Simulation summary

## K₃VO₃S in P2₁/m, Oᵢ center
r2SCAN with HSE06 band edges results
(+1/0) charge transition level above the VBM: 0.65 eV
donor ionization energy (+1/0): 3.68 eV
acceptor ionization energy (0/-1): 3.06 eV
(0/-1) charge transition level below the CBM: 1.28 eV
(-1/-2) charge transition level above the VBM: 3.17 eV
(-1/-2) charge transition level below the CBM: 1.16 eV

## BaCuSi₂P₃ in P2₁/m, S_P center, 4f site at (0.38, 0.55, 0.25)
r2SCAN with HSE06 band edges results
remark: further charges may be stable
(+1/-1) charge transition level above the VBM: 0.98 eV
(+1/-1) charge transition level below the CBM: 0.15 eV

## ordered Ga₀.₂₅Al₀.₇₅As in P4̄3m, C_As center
HSE06 results
acceptor ionization energy (0/-1): 0.07 eV
(0/-1) charge transition level below the CBM: 1.82 eV